Compound	Space group	Case	Theory	Remark	Quadrupole coupling eQVzz/h of ⁹¹Zr [MHz]	Net spin on the atom (in its Voronoi cell) [electrons]
m-zirconium oxide	-	Si_Zr-Si_Zr associate, charge +1, spin 1/2, about C1 symmetry, nucleus: Zr with 7 O at 2.05 to 2.26 Å, 2.21 Å from the atom with the most spin	PBEsol on HSE06 geometries	-	-42.4	-0.009
HZO	Pc	Si_Hf-Sc_Hf associate, polar orthorhombic phase, Hf and Zr in alternate (001) planes, charge 0, spin 1/2, about C1 symmetry, nucleus: Zr with 7 O at 2.04 to 2.34 Å, 3.53 Å from the atom with the most spin	DD-PBE0 on HSE06 geometries	a lower, rearranged state exists	-33.6	-0.002